## orthorhombic S1 Sc3 Se2(001) slab (Immm), 22.8 Å film
HISS results
remark: doubtful: it includes the strain energy of another functional's geometry
surface energy: 0.70 J/m2

## trigonal Al2 Ni1 Pd3 Zr2(11-20) slab (P3m1), 10.5 Å film
r2SCAN+rVV10 results
surface energy: 2.12 J/m2

## LiBaGaP2 (C2/m), (100) surface, 5.4 Å film
GGA-PBEsol results
surface energy: 0.92 J/m2

## hexagonal Ga3 Ni1 Ru2 Zr3(10-10) slab (P-62m), 18.4 Å film
GGA-PBEsol results
surface energy: 2.20 J/m2

## Sr2Pt4Si3 (I-4m2), (100) surface, 8.3 Å film
PET-OMAD-S (machine-learned potential) results
surface energy: 1.14 J/m2

## hexagonal Co1 V1(10-10) slab (P63/mmc), 4.1 Å film
GGA-PBEsol results
surface energy: 3.16 J/m2

## hexagonal Cu2 Pd1 Sn2(11-20) slab (P-6m2), 6.6 Å film
HSE results
remark: doubtful: it includes the strain energy of another functional's geometry
surface energy: 0.79 J/m2

## tetragonal Cr5 V3(110) slab (P4/mmm), 8.1 Å film
HSE results
remark: doubtful: it includes the strain energy of another functional's geometry
surface energy: 3.46 J/m2

## CsAcSSe (R3m), (11-20) surface, 4.5 Å film
r²SCAN results
surface energy: 0.47 J/m2

## triclinic Ag1 Cu3 In1(001) slab (P-1), 18.2 Å film
HSE results
remark: doubtful: it includes the strain energy of another functional's geometry
surface energy: 0.97 J/m2

## MoRu2 (C2/m), (110) surface, 10.5 Å film
r2SCAN+SOC results
remark: doubtful: it includes the strain energy of another functional's geometry
surface energy: 3.13 J/m2

## tetragonal Au2 N1 Sr4(100) slab (I4/mmm), 10.1 Å film
GGA-PBEsol results
surface energy: 0.48 J/m2

## orthorhombic Hg2 Mg1 S3(100) slab (Cmc21), 18.4 Å film
N12 results
remark: doubtful: it includes the strain energy of another functional's geometry
surface energy: 0.13 J/m2

## TaNb5W2 (I4/mmm), (100) surface, 11.4 Å film
WC results
remark: doubtful: it includes the strain energy of another functional's geometry
surface energy: 2.74 J/m2

## Sn3Sb2As (I4/mmm), (110) surface, 12.0 Å film
r²SCAN results
surface energy: 0.28 J/m2

## orthorhombic Al1 Au1 Ca1 Sr1(110) slab (Amm2), 6.2 Å film
r²SCAN results
surface energy: 0.65 J/m2

## tetragonal Cl2 Fr4 O1(100) slab (I4/mmm), 11.6 Å film
HSE results
surface energy: 0.05 J/m2

## hexagonal Ga3 Pd2 Rh1 Sc3(10-10) slab (P-62m), 6.3 Å film
SevenNet-0 (machine-learned potential) results
surface energy: 1.31 J/m2

## Mg2CdZn2S5 (I-4m2), (100) surface, 7.8 Å film
HSE results
surface energy: 0.50 J/m2

## hexagonal Ga1 Ti1 Zn1(11-20) slab (P-6m2), 12.5 Å film
HSEsol results
remark: doubtful: it includes the strain energy of another functional's geometry
surface energy: 1.68 J/m2

## tetragonal InAsO4 (indium arsenate) (I41/amd), (110) facet, 9.7 Å film
DFT-LDA results
remark: doubtful: it includes the strain energy of another functional's geometry
surface energy: 0.86 J/m2

## tetragonal Co1 Rh8(001) slab (I4/mmm), 7.5 Å film
HISS results
remark: not the ground state; doubtful: it includes the strain energy of another functional's geometry
surface energy: 1.58 J/m2

## Pd6Al5 (Immm), (001) surface, 12.9 Å film
r2SCAN+rVV10+SOC results
remark: doubtful: it includes the strain energy of another functional's geometry
surface energy: 1.60 J/m2

## tetragonal Al1 Fe2(100) slab (I4/mmm), 5.7 Å film
r2SCAN+rVV10 results
remark: doubtful: it includes the strain energy of another functional's geometry
surface energy: 2.52 J/m2